CCSD(T)//ωB97X-D3(BJ) predicts that the gas-phase dissociative ionization e⁻ + ScEt3 → ScEt2⁺ (rearranged) + C2H5 + 2 e⁻ (remark: not checked against measurements) has a 0 K thermochemical threshold energy of 8.32 eV.